Within GGA-PBEsol, Ga3InP3Sb in Amm2 is found to have a formation energy from the elements of -0.26 eV/atom.
Within r²SCAN, AlSiP in R3m is found to have a formation energy from the elements of -0.44 eV/atom.
Within r²SCAN+SOC, GeLi2Se4Zn in I-42m is found to have a formation energy from the elements of -0.89 eV/atom.
Within PET-OMat-S (machine-learned potential), AgNbPt2 in P4/mmm is found to have a formation energy from the elements of -0.32 eV/atom.
Within r²SCAN, BaLaN4 in C2 is found to have a formation energy from the elements of -0.83 eV/atom.
Within r²SCAN, Cr2MgO5 in Cmcm is found to have a formation energy from the elements of -2.21 eV/atom.
TlTaF6 in R-3m was studied in r²SCAN, where its formation energy from the elements equals -3.20 eV/atom.
Within HSE, Cu2HgSSeSnTe2 in P1 is found to have a formation energy from the elements of -0.32 eV/atom.